First-principles data

When monoclinic ScGaInN3 (space group #7) (superlattice with 2/2 periodicity) is calculated with SevenNet-l3i5+D3(BJ) (machine-learned potential), the atomic volume is 13.8 Å³ per atom.